Crystal; System; Functional; Remark; Principal HFCC A(⁷³Ge), smallest in magnitude [MHz]; ⁷³Ge hyperfine principal value A_2 (ordered by magnitude) [MHz]; Principal ⁷³Ge HFCC of greatest magnitude [MHz]
quartz-type GeO2; interstitial H (H_{i}), charge 0, spin 1/2, about C1 symmetry, nucleus: Ge with 4 O at 1.73 to 1.75 Å, 3.21 Å from the atom with the most spin; hybrid DFT (HSE06); "this charge is never the stable one; the isotropic part lacks core polarization"; -38.7; -38.7; -41.9
zincblende Si0.5Ge0.5; interstitial H next to interstitial O (H_{i}–O_{i}), an ordered alloy, charge 0, spin 1/2, about Cs symmetry, nucleus: Ge with 4 Si at 2.40 Å, 3.85 Å from the atom with the most spin; hybrid DFT (HSE06); "this charge is never the stable one; the isotropic part lacks core polarization"; -18.6; -19.3; -26.5